Simulation summary

crystal & system & theory & remark & activation barrier (from the adsorbed state) [eV] & transition-state energy (relative to the separated reactants) [eV] & reverse barrier [eV] \\
\hline
α-quartz SiO$_2$ (10$\bar{1}$0) slab, vicinal silanol coverage 7.6 nm⁻² & etch step (*O)3Si(OH) + HF(g) → (*O)2SiF(OH) + *OH (HF breaking the Si-O back bond, with a neighbouring group of the surface as the proton's relay), 1.31 nm² surface cell & HSE06-D3(BJ)//r²SCAN+rVV10 with a CCSD(T) cluster correction & r2SCAN+rVV10 missed its lab check on barriers & 2.35 & 1.74 & 1.81 \\